First-principles data

Calculations on orthorhombic Ag$_2$AuBi in Cmcm with r2SCAN meta-GGA yield a η$_Q$(Bi) of 0.20. With r2SCAN meta-GGA, we obtain for cubic Ca$_6$Ge$_2$N in Fm$\bar{3}$m a computed band-gap energy of 0.5 eV. Calculations on triclinic Tl$_2$HgTcCl$_8$ in P$\bar{1}$ with r2SCAN+rVV10 yield a main component V$_{zz}$ of the EFG tensor at Hg of -59.5 ×10²¹ V/m², a η$_Q$(Hg) of 0.24, a magnitude of e²qQ/h at the Hg site of 556 MHz and a highest pure quadrupole resonance frequency of mercury of 281 MHz. With r2SCAN + SOC, we obtain for BiIn2GaS6 in P21/m a 900 K thermoelectric power (TEP) without doping of -386 uV/K. Calculations on orthorhombic Mg$_2$MnGaN$_4$ in Pmn2$_1$ with r2SCAN + SOC yield a Mn orbital moment for magnetization along the b axis of -0.017 μ_B and a m$_{orb}$(Mn) for M ∥ a of -0.016 μ_B. Calculations on orthorhombic Fe$_{14}$ZnGa in Cmmm with r2SCAN + SOC yield a μ$_{orb}$ of Zn (spins ∥ c) of -0.003 μ_B and a Zn orbital moment for magnetization along the b axis of -0.002 μ_B. With r2SCAN meta-GGA, we obtain for orthorhombic Nb$_4$Au in Fmmm a main component V$_{zz}$ of the EFG tensor at Au of -16.3 ×10²¹ V/m², a η$_Q$(Au) of 0.84, a magnitude of e²qQ/h at the Au site of 215 MHz and a highest pure quadrupole resonance frequency of gold of 120 MHz. With r2SCAN + SOC, we obtain for MgScCrS4 in Imma a m$_{orb}$(Cr) for M ∥ a of -0.016 μ_B and a Cr orbital moment for magnetization along the b axis of -0.017 μ_B.